* CoTe4Ti (space group P2/m): rVV10 mean bond length between the Co site and its 6 nearest neighbours 2.638 Å
* Pd2CoPtGe4 (space group Pm): DFT-PBEsol mean bond length between the Co site and its 6 nearest neighbours 2.428 Å
* CoGeSiZr (space group Pm): DFT-PBEsol mean bond length between the Co site and its 6 nearest neighbours 2.387 Å
* CoMoS2Se2 (space group Cm): rev-vdW-DF2 mean bond length between the Co site and its 6 nearest neighbours 2.392 Å